Simulation summary

orthorhombic Ca₂CuSi₃ [Fmmm] | r2SCAN | colour CIELAB (L*): 71 | colour CIELAB (a*): -1 | colour CIELAB (b*): -1 | colour CIELAB (C*): 2